corundum (Al2O3), iron in an interstitial position, defect conc. 1E20/cm3, q = +1, 3 unpaired e⁻, excl. free-carrier scattering by HSE06 (partly with r2SCAN force constants) + T-matrix and Boltzmann transport (remark: the same calculation in r2SCAN missed its lab check on dopants that give free carriers; the defect's scattering is probably a little low; leaves out scattering by the defect's spin or reorientation) -> lattice thermal conductivity at 300 K (perpendicular to c) 26.3 W/(m K), lattice thermal conductivity at 300 K (along c) 27.9 W/(m K)
4H-SiC (P63mc), Ca on C's site, 4H polytype, hexagonal (h) C site, charge +3, 1 unpaired electron, Ca relaxed off the site, no free-carrier scattering, averaged over directions by PBEsol (partly with r2SCAN force constants) + T-matrix and Boltzmann transport (remark: the same calculation in r2SCAN missed its lab check on dopants that give free carriers; the defect's scattering is probably a little low; leaves out scattering by the defect's spin or reorientation; may not be converged in the phonon mesh; rough, as its electronic state depends on the k-points) -> lattice thermal conductivity at 300 K (1e17 defects/cm³) 422 W/(m K), lattice thermal conductivity at 300 K (1e18 defects/cm³) 399 W/(m K), lattice thermal conductivity at 300 K (1e19 defects/cm³) 292 W/(m K), lattice thermal conductivity at 300 K (1e20 defects/cm³) 128 W/(m K)